PbFeO(BO3) (Pnma, No. 62), calculated at 300 K by r²SCAN+U → frequency below which heat is carried in 100 nm grains (50%) 48 cm-1, frequency below which heat is carried in 100 nm grains (90%) 243 cm-1